Simulation summary

InMe3 adsorbed on hydroxylated wurtzite ZnO(0001), with 5.6 bridging OH per nm², coverage 0.92 per nm², intact
functional: ωB97M-V//r²SCAN+rVV10
remark: not checked against measurements; the slab has an unscreened polarization field; at best metastable, as a reacted form is lower in r2SCAN+rVV10; a bond of the surface opens
adsorption energy (negative if bound): -1.46 eV

gas-phase electron-impact dissociative ionization LaH<sub>2</sub>(OH) + e⁻ → OH⁺ + LaH<sub>2</sub> + 2e⁻
functional: ωB97M-V//ωB97X-D3(BJ)
remark: not checked against measurements
thermochemical threshold energy at 0 K: 18.50 eV

Sc substituting for Al at the metastable form of the coincidence interface of Al3Sc(111) with N-terminated wurtzite AlN(000-1), one antisite atom per 1.16 nm², matched at 4:13 surface cells, rotated by 13.9°, AlN strained by 3.2% and 3.2%
functional: DFT (r2SCAN)
remark: not checked against measurements; an idealized interface, with no sites tried inside the AlN; the clean interface may be only metastable; the fracture surfaces are metastable; a lower, rearranged form isn't counted; the conductor would break within itself first
free-surface segregation energy from a substitutional site in bulk Al3Sc (negative if bound) (antisite atom on the Al3Sc fracture surface): -1.77 eV

the gas-phase ligand exchange SiHCl3 + SiH2Cl2 → SiCl4 + SiH3Cl
functional: CCSD(T)//ωB97X-D3(BJ)
remark: not checked against measurements
activation enthalpy at 298 K (from separated reactants, singlet path): 195.7 kJ/mol

AlH(N(CH<sub>3</sub>)<sub>3</sub>) adsorbed at the Al/Ni-terminated (110) face of NiAl
functional: rev-vdW-DF2
net Bader charge on the adsorbate: 0.98 e
work function change on adsorption (one adsorbate per 0.94 nm²): -1.66 eV
highest harmonic wavenumber of the adsorbate: 3043 cm-1

gas-phase reaction MoF6 + cyclo[NHSiH2NHSiH2] → Mo(NHSiH2NHSiH2F)F5, second reactant: a molecular model of a silazane ring of two Si; surface modeled: silicon nitride
functional: r²SCAN-D4//ωB97X-D3(BJ)
remark: not checked against measurements; a structure keeps a stray imaginary mode
reaction enthalpy at 298 K: -151.0 kJ/mol

aluminium nitride, C-vacancy pair (C<sub>N</sub>–V<sub>Al</sub>), charge -1, spin 1/2, about Cs symmetry, nucleus: Al with 4 N at 1.87 to 1.89 Å, 1.87 Å from the atom with the most spin, mean of 2 alike
functional: hybrid DFT (HSE06)
remark: this charge is never the stable one; the isotropic part lacks core polarization
isotropic ²⁷Al hyperfine coupling a: -28.7 MHz
axial ²⁷Al hyperfine coupling b (A∥ = a + 2b): 1.30 MHz

a-Ga-Zn-O (cation ratio Ga:Zn = 2:1), Ga atom (bonded to 4 O; to 5 O without the defect; 2.31 Å from the defect) at an O vacancy (charge 0; the missing O was bonded to 3 Ga; nearest metals Ga at 1.4 Å, Ga at 1.6 Å, Ga at 2.3 Å, Zn at 3.2 Å and Ga at 3.3 Å)
functional: HSE06 on r²SCAN geometries
remark: such values missed their lab check; a learned potential made the glass; the sign means little, as η is near 1
quadrupole coupling C_Q of ⁷¹Ga: 14.7 MHz

fourth transition state in the aqueous cleavage of the Si-O bond of Si(OSiH3)F2-OSiH3 (a cluster model of SiO2) by F⁻ with NH4⁺, 3 further explicit waters, etchant at 1 mol/L, its parts already together, associative path; at this point: Si-O breaks
functional: ωB97M-V/SMD//B3LYP-D4
Si-O Wiberg bond order (bond to the leaving group): 0.14
intrinsic atomic orbital charge on the central Si: 1.96 e
intrinsic atomic orbital charge on the leaving O: -0.88 e

polar orthorhombic (Pca21) ZrO2 with La on 6.25% of the cation sites and W on 3.12% of the cation sites, stress-free, one quasi-random Zr29La2WO64 cell
functional: DFT (r2SCAN)
remark: not checked against measurements
lattice constant a: 5.343 Å
lattice constant b: 5.116 Å
lattice constant c: 5.138 Å

hafnium zirconate in #4, In substituting for Zr, an ordered alloy, with the pure elements as reservoirs
functional: hybrid DFT (HSE06)
remark: a hybrid suits this metal reservoir poorly; not checked against measurements
formation energy with Fermi level in mid gap: 6.25 eV
most stable charge with Fermi level in mid gap: -1 e
formation energy with Fermi level at valence band top (charge +1): 7.27 eV
formation energy with Fermi level at valence band top (charge -1): 9.12 eV

α-quartz SiO2 in P3221, interstitial As, with the pure elements as reservoirs
functional: hybrid DFT (HSE06)
remark: a lower state may be missing; not checked against measurements
formation energy with Fermi level at valence band top (charge -1): 10.91 eV
formation energy with Fermi level at valence band top (charge -2): 17.80 eV
formation energy with Fermi level at valence band top (charge -3): 24.97 eV

gas-phase dissociative electron attachment e⁻ + Mg(vinyl)Cl → Mg(vinyl)⁻ + Cl
functional: PBE0-D3(BJ)//ωB97X-D3(BJ)
remark: not checked against measurements
thermochemical threshold energy at 0 K: 3.82 eV

gas-phase reaction Si(iBu)F3 → SiF3 + iBu
functional: a collision-limit estimate on ωB97M-V//PBE0-D3(BJ)
remark: not checked against measurements
log10 of an upper bound on the high-pressure rate constant in s⁻¹ (200 °C): -26.5
log10 of an upper bound on the high-pressure rate constant in s⁻¹ (300 °C): -18.4
log10 of an upper bound on the high-pressure rate constant in s⁻¹ (400 °C): -12.7

surface reaction BH<sub>2</sub>N(CH<sub>3</sub>)<sub>2</sub>_ads → N(CH<sub>3</sub>)<sub>2</sub>_ads + BH<sub>2</sub>_ads over Mo(111)
functional: optB88-vdW//rev-vdW-DF2
remark: not checked against measurements
reaction energy (each species adsorbed separately): -0.27 eV

OH elimination from gaseous LaO(OH)⁺ yielding LaO⁺
functional: ωB97M-V//ωB97X-D3(BJ)
remark: not checked against measurements
dissociation energy at 0 K: 1.88 eV